{"formula": "polar dissociation of an isolated CrO2Br2 molecule to CrOBr2⁺ and O⁻ by electron impact", "xc": "ωB97M-V//ωB97X-D3(BJ)", "remark": "not checked against measurements; unsure, as CCSD(T) disagrees; the double hybrid and the other functionals disagree; spin-contaminated", "0 K thermochemical limit for the reaction [eV]": 12.30}
{"formula": "P substituted for Si at the (113) twin boundary in TiSi2 (C54 structure)", "case": "solute coverage 1.4 nm⁻², axes a < b < c", "xc": "RPBE", "remark": "not checked against measurements", "E_seg at the most stable site vs. the same site type in bulk TiSi2 (negative if bound) [eV]": -0.19}
{"formula": "theta-TaN", "sg": "P-6m2, No. 187", "case": "H_N", "xc": "GGA-PBEsol", "remark": "not checked against measurements", "relaxation volume ΔV_rel [Å3]": 1.1, "formation energy sensitivity to equibiaxial tensile strain in the (001) plane, ∂E_form/∂ε [meV/%]": -57, "strain sensitivity of the defect formation energy under [100] uniaxial tensile stress, signed minimum over orientations [meV/%]": -55, "strain derivative of the defect formation energy for uniaxial stress along [100] (tensile strain positive), maximum over defect orientations [meV/%]": 49}
{"formula": "Ca-Si co-doped wurtzite GaN with 8.33% Ca and 8.33% Si on the cation sites", "case": "(0001) film, biaxial strain ε = +2%, one quasi-random cation arrangement in a Ga40Ca4Si4N48 cell", "xc": "HSE06 on r²SCAN+rVV10 geometries", "remark": "this method missed its lab check", "calculated band gap (counting any defect levels) [eV]": 2.79}
{"formula": "aqueous conversion of [ZrCl3(OH)(H2O)2] (distorted octahedral, singlet) to [ZrCl3(OH)(H2O)3] (capped trigonal prismatic, singlet)", "case": "reaction balanced with liquid water", "xc": "PBE0-D3(BJ)/SMD//B3LYP-D4 with no outer waters", "remark": "not checked against measurements", "standard Gibbs free energy change at 25 °C [kJ mol⁻¹]": 26.5}
{"formula": "amorphous In-Ga-Zn-O (In:Ga:Zn = 2:2:1)", "case": "In atom (bonded to 5 O and 1 H; to 6 O without the defect; 2.00 Å from the defect) at interstitial H (charge -1; as H on metal; nearest metals In at 1.9 Å, In at 2.0 Å, Ga at 2.6 Å, Ga at 3.1 Å and In at 3.1 Å)", "xc": "r2SCAN meta-GGA", "remark": "such values missed their lab check, which had only other elements; a learned potential made the glass; usually not the lowest form at this charge", "QCC C_Q for In-115 [MHz]": -197, "electric-field-gradient (EFG) asymmetry η": 0.19}
{"formula": "amorphous In-Ga-Zn oxide (In:Ga:Zn = 3:1:1)", "case": "O atom (of a hydroxyl; neighbours In at 2.28 Å (which has 6 O), In at 2.30 Å (6 O), In at 2.31 Å (6 O); H at 0.977 Å; 0.98 Å from the defect) at interstitial H (charge +1; as a hydroxyl; nearest metals In at 2.6 Å, Zn at 2.7 Å, In at 2.7 Å, Ga at 2.7 Å and In at 2.8 Å), 1 eV broadening, energy scale calibrated to ZnO's measured peak", "xc": "r²SCAN with a full core hole", "remark": "not checked against measurements; a learned potential made the glass", "X-ray absorption cross-section σ at O K-edge peak 1 of 2 [Mb]": 1.58, "oxygen K-edge photoabsorption cross section at peak 2 of 2 [Mb]": 0.93}
{"formula": "aqueous Si-O scission with H3PO4 as the etching species (Si(OSiH3)3-OH cluster for SiO2)", "case": "3 additional explicit H₂O, etchant at 1 mol L⁻¹, associative reaction path", "xc": "LC-ωPBE-D3(BJ)/SMD//B3LYP-D4", "remark": "this method missed its lab check", "Gibbs free energy barrier at 25 °C (largest rise from the reactants or any preceding minimum) [kJ mol⁻¹]": 64.7, "decadic logarithm of the Eyring–Polanyi rate per bond in s⁻¹ at 25 °C with etchant at 1 mol dm⁻³": 1.5}
{"formula": "GaEt3 adsorbed on Ru(0001), with a quarter layer of O in hcp hollows (2×2)", "case": "associative (non-dissociative) adsorption at 0.99 nm⁻²", "xc": "r²SCAN+rVV10", "remark": "at best metastable, as a reacted form is lower in r2SCAN+rVV10", "d_min(Ga_ads-O_surf) [Å]": 2.06, "d_min(H_ads-Ru_surf) [Å]": 2.01, "largest C-H bond length change upon adsorption [Å]": 0.040, "largest Ga-C bond length change upon adsorption [Å]": 0.027}
{"formula": "a-HfAl2O5", "case": "one He atom, closest guest–host pair He···O at 2.06 Å, in one cell's bottleneck, bounded by a ring of 4 Al, 2 Hf and 6 O and centred 1.55 Å from the nearest atom of the glass without the guest", "xc": "rev-vdW-DF2 on r²SCAN+rVV10 geometries", "remark": "not checked against measurements; a learned potential made the glass", "permeation activation energy EP (maximum along the most favorable pathway through the glass, measured from the free gas) [eV]": 1.29, "bottleneck energy of the easiest diffusion path through the glass, relative to the most stable site [eV]": 0.80}
{"formula": "C15 TiCr2", "case": "single-crystalline, specularity parameter p = 0, average over crystal orientations", "xc": "RPBE + a Boltzmann size-effect model", "remark": "not checked against measurements; its bulk resistivity comes from a calculation that missed its lab check", "resistivity of a 5 nm wide square wire at 295 K [μΩ·cm]": 43.0, "resistivity of a 10 nm wide square wire at 295 K [μΩ·cm]": 29.4, "resistivity of a 20 nm wide square wire at 295 K [μΩ·cm]": 22.6, "resistivity of a 50 nm wide square wire at 295 K [μΩ·cm]": 18.5}
{"formula": "gaseous PFBr2⁺", "case": "doublet, cation of: dibromofluorophosphine", "xc": "ωB97X-D3(BJ)", "zero-point energy EZP [eV]": 0.162}
{"formula": "Rh", "sg": "Fm-3m, No. 225", "case": "N atoms dispersed at random in the lattice interstices, c = 2.9/100 per lattice site", "xc": "GGA-PBEsol", "r.m.s. atomic displacement √⟨u²⟩ relative to the lattice sites [Å]": 0.05, "largest principal strain against the perfect crystal at equal volume (in any cell, uncertain by up to 2 points) [%]": 0.1, "average interstitial–Rh coordination number": 6}
{"formula": "surface-bound Al(CH3)Cl2 on aluminum-terminated θ-CuAl2(001)", "xc": "r²SCAN+rVV10//rev-vdW-DF2", "remark": "the same calculation in rev-vdW-DF2 missed its lab check on binding energies", "harmonic-oscillator adsorption free energy at 10 Pa, 200 °C [eV]": -0.33, "harmonic-oscillator adsorption free energy at 10 Pa, 300 °C [eV]": -0.07, "harmonic-oscillator adsorption free energy at 10 Pa, 400 °C [eV]": 0.19}
{"formula": "amorphous ternary oxide containing gallium and zinc in a mole ratio of 1 to 5", "case": "Zn atom (neighbours O at 1.95, 1.95 and 1.98 Å; nearest metal Zn at 2.65 Å; 1.37 Å from the defect) with the most spin in its sphere at an O vacancy (charge +1; the missing O was bonded to 1 Ga and 3 Zn; nearest metals Zn at 1.4 Å, Zn at 2.1 Å, Zn at 2.2 Å, Ga at 2.3 Å and Zn at 3.4 Å)", "xc": "r2SCAN meta-GGA", "remark": "a learned potential made the glass; this form is never the stable one in HSE06", "local s spin magnetization inside the PAW sphere [electrons]": 0.067, "np↑ − np↓ within the atomic PAW sphere [electrons]": 0.068, "nd↑ − nd↓ in the atom's PAW sphere [electrons]": 0.004}
{"formula": "the gas-phase ion-pair formation e⁻ + OsF6 → OsF5⁺ + F⁻ + e⁻", "xc": "r²SCAN-D4//ωB97X-D3(BJ)", "remark": "not checked against measurements", "0 K thermochemical limit for the reaction [eV]": 11.40}
{"formula": "XeF2 adsorbed on bare Ge(100), with buckled dimers (p(2×2))", "case": "coverage 0.78 per nm², reacted: split into Xe (unbound) and 2 × F (on Ge), 2 Xe-F bonds opened", "xc": "ωB97M-V//r²SCAN+rVV10", "remark": "the same calculation in r2SCAN+rVV10 missed its lab check", "reactive adsorption energy from the gas (negative if exothermic) [eV]": -6.66}
{"formula": "the gas-phase dissociation InCl3(PH3) → InCl2(PH3) + Cl", "xc": "PBE0-D3(BJ)//ωB97X-D3(BJ)", "remark": "not checked against measurements", "bond dissociation energy (BDE) at 0 K [eV]": 3.85}
{"formula": "H-H bond scission in adsorbed H2 to give 2 H* on Ir(111) precovered by 6.8 I nm⁻²", "case": "slab area 1.03 × 10⁻¹⁴ cm² per cell", "xc": "r²SCAN+rVV10//rev-vdW-DF2", "remark": "the same calculation in rev-vdW-DF2 missed its lab check on clean surfaces' barriers; getting through the layer probably has a higher barrier; no saddle was found on the path", "energy at the proposed path's maximum minus that of the non-interacting adsorbed products [eV]": 0.23, "highest energy on the proposed pathway, relative to the vapor-phase reactant [eV]": 0.05}
{"formula": "gaseous SiMe2", "case": "name: dimethylsilicon", "xc": "ωB97M-V//ωB97X-D3(BJ)", "remark": "not checked against measurements", "ionisation energy (vertical) [eV]": 8.19, "AIE [eV]": 7.74, "vertical electron affinity (VEA) [eV]": 0.19, "vertical detachment energy of the anion [eV]": 0.38}
{"formula": "rutile (TiO2)", "case": "(Al_Ti + V_O) complex, charge 0, spin 1/2, about C1 symmetry, nucleus: O with 3 Ti at 1.87 to 2.01 Å, 2.01 Å from the atom with the most spin", "xc": "HSE06 hybrid DFT", "¹⁷O Fermi contact term [MHz]": 7.54, "electron–nuclear dipolar coupling constant T for ¹⁷O (A∥ = A_iso + 2T) [MHz]": -3.82, "nuclear quadrupole coupling constant of ¹⁷O [MHz]": 1.22, "EFG asymmetry (Vxx − Vyy)/Vzz": 0.88, "Voronoi spin population of the atom [electrons]": 0.019, "integrated s spin density inside the atomic PAW sphere [electrons]": -0.001}
{"formula": "reaction Ni(cyclo[CCHCHCHCH])(CH2CHCH2)* → Ni(CH2CHCH2)* + cyclo[CCHCHCHCH]* on Ni-terminated δ-Ni2Si(100) (axes b < a < c)", "xc": "harmonic transition-state theory on rev-vdW-DF2", "remark": "this method missed its lab check on barriers", "log10(kf/s⁻¹) at 200 °C": 7.5, "log10(kf/s⁻¹) at 300 °C": 8.4, "log10(kf/s⁻¹) at 400 °C": 9.1, "log10 of the backward rate constant in site⁻¹ s⁻¹ at 300 °C and unit coverages": 12.3}
{"formula": "gas-phase ion-pair formation e⁻ + GaCl2(OiPr) → GaCl2⁻ + OiPr⁺ (rearranged) + e⁻", "xc": "PBE0-D3(BJ)//ωB97X-D3(BJ)", "remark": "not checked against measurements", "0 K thermochemical limit for the reaction [eV]": 6.20}
{"formula": "M-phase (P21/c) ZrO2 (111) film with 8 layers of metal ions and vacuum on both sides", "case": "adsorbate density 4 H2O/49 Å² on each face", "xc": "one-shot HSE06 on r²SCAN+rVV10 orbitals and geometries", "remark": "not checked against measurements", "E − E_ref (ref.: bulk monoclinic P21/c with isolated H2O at 0 K) [meV per cation]": -13.7}
{"formula": "OH-terminated α-quartz SiO2(0001) with 9.7 OH nm⁻² as geminal silanols", "case": "N atom (in C8H25N4Zr; bonded to 2 C and Zr; one of 3 alike) of reacted Zr(NMe2)4 (turned into C8H25N4Zr (with H from the slab, on O)), coverage 0.70 × 10¹⁴ cm⁻²", "xc": "r²SCAN ΔSCF on r²SCAN+rVV10 geometries", "remark": "its lab check passed, but had no case like this; other products may be lower", "BE(N 1s) relative to E_vac of the surface prior to adsorption (single-line experimental calibration) [eV]": 402.61}
{"formula": "gaseous GeF(OH)2⁺", "case": "singlet, cation of: fluorodihydroxogermanium", "xc": "ωB97X-D3(BJ)", "zero-point energy EZP [eV]": 0.831, "harmonic wavenumber of the lowest-frequency vibration [cm-1]": 213, "max. harmonic vib. freq. [cm-1]": 3779}
{"formula": "β-Si3N4(0001) surface with 6.0 NH2/nm² and 6.0 NH/nm²", "case": "reaction N-H* + SiH(NMe2)3 → N-SiH(NMe2)2* + HNMe2 (first ligand exchange), slab model with a 1.50 nm² lateral cell", "xc": "transition-state theory on ωB97M-V//r²SCAN+rVV10", "remark": "r2SCAN+rVV10 missed its lab check on barriers", "common logarithm of the rate constant in s⁻¹ for the adsorbed reactant to cross the barrier at 100 °C": -7.7, "common logarithm of the rate constant in s⁻¹ for the adsorbed reactant to cross the barrier at 200 °C": -3.4, "common logarithm of the rate constant in s⁻¹ for the adsorbed reactant to cross the barrier at 300 °C": -0.7, "common logarithm of the rate constant in s⁻¹ for the adsorbed reactant to cross the barrier at 400 °C": 1.3}
{"formula": "bare Cu(111)", "case": "N atom (in C6H15InN; bonded to 3 C, and to Cu of the surface) of reacted (3-dimethylaminopropyl)dimethylindium (split into C6H15InN (on Cu) and CH3 (on Cu)), coverage 1.14 per nm²", "xc": "PBEsol ΔSCF on r²SCAN+rVV10 geometries", "remark": "not checked against measurements; other products may be lower", "core-level N 1s binding-energy shift (relative to N bonded to 3 C and In in gaseous InMe2(dmp), after adding the adsorbate-free surface's work function) [eV]": -0.80}
{"formula": "amorphous In-Ga-Zn oxide (In:Ga:Zn = 5:1:3)", "case": "O atom (bonded to 1 In, 1 Ga and 1 Zn at 1.85 to 2.13 Å), defect-free, quenched sample 1", "xc": "LAK on r²SCAN geometries", "remark": "such values missed their lab check; a learned potential made the glass", "¹⁷O QCC (C_Q) [MHz]": 4.13}
{"formula": "corundum (Al2O3)", "case": "Ga_Al, charge -1, spin 1/2, about C3 symmetry, nucleus: O with 4 Al at 1.86 to 1.99 Å, 3.2 Å from the atom with the most spin, mean of 3 alike", "xc": "HSE06 hybrid DFT", "remark": "this charge is never the stable one", "Np↑ − Np↓ in the atom's PAW sphere [electrons]": 0.001}
{"formula": "adsorbed copper cluster of 2 atoms on single-layer MoS2", "case": "most stable structure located, not reacted with the substrate", "xc": "HSE06+D3(BJ)//r²SCAN+rVV10", "remark": "the same calculation in r2SCAN+rVV10 missed its lab check", "cluster binding energy per atom vs. separated adatoms on the surface (positive = bound) [eV]": 0.23, "ΔE for detaching one adatom to infinite separation on the surface [eV]": 0.46, "cohesive energy per atom of the adsorbed cluster, including its bonding to the surface, vs. free atoms (positive = bound) [eV]": 1.69}
{"formula": "Ti at the Σ5 (310)[001] symmetric tilt boundary in body-centred cubic Mo", "case": "substituted for Mo, areal solute concentration 1.27 atoms/nm²", "xc": "LAK + Landauer transport", "remark": "the same calculation in r2SCAN missed its lab check on pure metals' clean boundaries; the solute hardly binds there; the solute's site lies off the boundary plane; may not be converged", "ΔRA relative to the clean boundary [fΩ m²]": 0.055, "RA product [fΩ m²]": 0.758, "mean reflection coefficient for electrons [%]": 47.3, "specific Landauer conductance (per unit area) [×10¹⁵ S/m²]": 0.6235}